Calculated properties

When Hg2In3Li3S7Se [P1] is calculated with r2SCAN, the aggregate shear-wave velocity V_S is 1.881 km/s and the θ_D from elastic constants is 217.7 K. When the neutral point defect V_Cd (next to 3 S and 1 Te) in Cd4HgS3Te2 [Cm] (periodic cell with 30 atoms) is calculated with r2SCAN, the mean radial displacement of the defect's first coordination shell (positive outward) is -0.062 Å and the maximum atomic displacement in the host lattice is 0.377 Å. We ran PET-OMat-S (machine-learned potential) on the neutral point defect Vac_Ni (site 2 of 5) in Ni14SiV [P4/mmm] (32 atoms per supercell, pure elements as reference) and found that its defect formation energy is 1.26 eV. Measurements on undoped O3SrTi (perovskite, Pm-3m) find a band gap of 3.25 eV (indirect). We ran sX-LDA on the neutral point defect Ti_Sr in cubic O3SrTi [Pm-3m] (periodic cell with 40 atoms) (remark: doubtful: the cell's symmetry or starting geometry may have kept it from a lower structure) and found that its theoretical widest DOS gap near the Fermi level E_F is 1.985 eV, its theoretical E_LUMO − E_HOMO is 1.985 eV, its total spin moment m_s of the cell is 2 μB and its max. atomic spin moment m_s is 1.762 μB. We ran LDA on the point defect Mg_Al (next to 4 N) in Al3AsN2 [P63mc] (1 in every 24 substituted) (remark: doubtful: it includes the strain energy of another functional's geometry) and found that its substitution energy is -0.61 eV. When Te substituting for S (5-fold site) in Sc3S4 [P-1] (1 in 16) is calculated with r2SCAN+D3(BJ), the density of states within about 0.4 eV of the Fermi energy is 0.321 states/eV per atom. When the (11-20) surface of La2PTe [R3m] (17.0 Å film) is calculated with PBEsol, the theoretical bandgap energy is 0.00 eV. We ran SCAN+rVV10 on Ge2Mn3 [R-3m] and found that its density of states within about 0.4 eV of the Fermi energy is 0.575 states/eV per atom, its spin polarization near E_F is -45.46 % and its max. atomic spin moment m_s is 2.756 μB. We ran PBEsol on a neutral C interstitial in HfAuAg [I4mm] (27-atom cell) and found that its density of states within about 0.4 eV of the Fermi energy is 0.434 states/eV per atom. When CoF6Sn (10-10) [R-3] (6.0 Å thick film) is calculated with r2SCAN, the ionization potential (IP) is 7.41 eV. When Cs2Pb2Se4Sr [C2/m] is calculated with HSE06, the theoretical bandgap energy is 1.71 eV. We ran r2SCAN on Si substituting for Sn in Ba5In2Sn [Fmmm] (1 in 4) and found that its unit-cell parameter a is 12.69 Å, its unit-cell parameter b is 12.70 Å, its unit-cell parameter c is 17.43 Å, its average distance from the dopant site to its 8 nearest neighbors is 3.596 Å and its relative variation of the volume per atom is -1.353 %. We ran mBJ on Pb substituting for Sn in SnSe5 [C2/m] (1 in 6) and found that its theoretical widest DOS gap near the Fermi level E_F is 0.352 eV and its theoretical E_LUMO − E_HOMO is 0.352 eV. We ran MACE-MPA-0 (machine-learned potential) on CaPbSTe [P4/mmm] and found that its V/N is 30.3 Å³ per atom. We ran SOGGA on Cd2Hg2S5Zn [Cm] and found that its hole effective mass (harmonic mean over directions) is 0.158 m0. We ran HSE06 on the point defect In_Ga (4-fold site) in Au2BaGa2 [P4/nmm] (1 in every 16 substituted) and found that its substitution energy is -0.01 eV. When the point defect Ga_Ge in Ag2GeSiTe4 [Fmm2] (1 in every 4 substituted) is calculated with r2SCAN, the substitution energy is -0.47 eV. We ran SevenNet-0 (machine-learned potential) on the point defect N_O in O6RuScSr2 [R-3] (1 in every 18 substituted) (remark: not the ground state) and found that its substitution energy is 3.71 eV. We ran HSE12s on a (100) film of Ti2In5 (about 10 Å thick) (remark: doubtful: the cells may be in different spin or electronic states, so their differences needn't come from the stated change) and found that its density of states within about 0.2 eV of the Fermi energy is 0.614 states/eV per atom. When MgNb2Rh3 [P4/mmm] is calculated with PBEsol, the K_0 is 180 GPa. We ran TPSSh on Cs3KS2 [P-4m2] and found that its theoretical widest DOS gap near the Fermi level E_F is 2.915 eV and its theoretical E_LUMO − E_HOMO is 2.915 eV. When the neutral point defect H_i in AsSb3Sc4 [Cmmm] (32 atoms per supercell, pure elements as reference) is calculated with r2SCAN, the defect formation energy is 1.05 eV. We ran PET-OMAD-S (machine-learned potential) on the (010) surface of LaIrAuAl5 [Imm2] (11.0 Å film) and found that its specific surface energy is 1.30 J/m2. We ran optB88-vdW on a (100)-oriented slab of Ag3Au4Pd (~10 Å slab cut parallel to {110} of the tetragonal parent structure, with Cd occupying the outermost Ag sites) and found that its theoretical bandgap energy is 0.00 eV.